Y8Bi3Te4Se (space group R-3m); r2SCAN+rVV10; formation energy -1.5 eV atom⁻¹
tetragonal MgTi2Ir3 (space group P4/mmm); DFT-r2SCAN; formation energy -0.9 eV atom⁻¹
triclinic CsAuSiH6 (space group P1); DFT-r2SCAN; formation energy -0.1 eV atom⁻¹
Nb2PtGa (space group P21/m); DFT-r2SCAN; formation energy -0.5 eV atom⁻¹
tetragonal Ba8Sb5Te (space group I-4); r2SCAN+rVV10; formation energy -1.4 eV atom⁻¹
rhombohedral LiSc2TaO6 (space group R3); DFT-r2SCAN; formation energy -3.4 eV atom⁻¹
tetragonal LaPt2Au4 (space group I4/mmm); DFT-r2SCAN; formation energy -0.5 eV atom⁻¹
orthorhombic CaCuScTe2Se (space group Cmcm); DFT-r2SCAN; formation energy -1.4 eV atom⁻¹
cubic LaCr2Al20 (space group Fd-3m); DFT-r2SCAN; formation energy -0.1 eV atom⁻¹
tetragonal Zr3Ru4Ga (space group P4/mmm); DFT-r2SCAN; formation energy -0.7 eV atom⁻¹
rhombohedral Cd2GeI6 (space group R-3m); r2SCAN+rVV10; formation energy -0.6 eV atom⁻¹
Cs2NaBi (space group Cmcm); r2SCAN+rVV10; formation energy -0.5 eV atom⁻¹
trigonal VCr3Al2C2 (space group P3m1); DFT-r2SCAN; formation energy -0.2 eV atom⁻¹
trigonal KTlNpCl6 (space group P-31c); r2SCAN+rVV10; formation energy -2.0 eV atom⁻¹
orthorhombic ScPt2Ga (space group Cmcm); DFT-r2SCAN; formation energy -1.1 eV atom⁻¹
orthorhombic ScRh5 (space group Cmmm); DFT-r2SCAN; formation energy -0.4 eV atom⁻¹
hexagonal Ca2Zn2I (space group P63/mmc); r2SCAN+rVV10; formation energy -0.8 eV atom⁻¹
Pt3ZnB (space group R-3m); DFT-r2SCAN; formation energy -0.4 eV atom⁻¹
rhombohedral Sc2CrHfS6 (space group R3); DFT-r2SCAN; formation energy -1.8 eV atom⁻¹
Cu2HgI2Cl2 (space group P2); r2SCAN+rVV10; formation energy -0.5 eV atom⁻¹
monoclinic Yb7Al5Ge8 (space group C2/m); DFT-r2SCAN; formation energy -0.7 eV atom⁻¹
monoclinic C14H18BrNOS (space group P21); r2SCAN+rVV10; formation energy -0.1 eV atom⁻¹
orthorhombic Sr2Ca2Mg3 (space group Cmmm); DFT-r2SCAN; formation energy 0.0 eV atom⁻¹
triclinic C11H15N3O5 (space group P-1); r2SCAN+rVV10; formation energy -0.4 eV atom⁻¹
hexagonal AgAu6Sn (space group P-6m2); DFT-r2SCAN; formation energy 0.0 eV atom⁻¹
tetragonal MgRh3Zn4 (space group P4/mmm); DFT-r2SCAN; formation energy -0.5 eV atom⁻¹
orthorhombic SrNi2Ga3 (space group Cmcm); DFT-r2SCAN; formation energy -0.5 eV atom⁻¹
Cu2CrF6 (space group Pnnm); r2SCAN+U; formation energy -2.2 eV atom⁻¹
orthorhombic La3Pt (space group Cmcm); DFT-r2SCAN; formation energy -0.7 eV atom⁻¹
Sr3IrSn3 (space group C2/m); DFT-r2SCAN; formation energy -0.7 eV atom⁻¹
monoclinic Rb2Na2GeS4 (space group C2/c); r2SCAN+rVV10; formation energy -1.2 eV atom⁻¹
RuIn4 (space group Im-3m); DFT-r2SCAN; formation energy -0.1 eV atom⁻¹